{"compound": "bare monoclinic HfO2(001)", "system": "F atom (bonded to S; one of 5 alike) of intact adsorbed SF6, coverage 0.95 per nm²", "method": "PBEsol ΔSCF on r2SCAN+rVV10 geometries", "remark": "its lab check passed, but had no case like this; the surface is metastable, as it has a lower form; less sure, as electrons probably drifted into a level that the hole pulls down", "F 1s binding energy (referenced to the vacuum level of the adsorbate-free surface, calibrated to one measured line) [eV]": 694.41}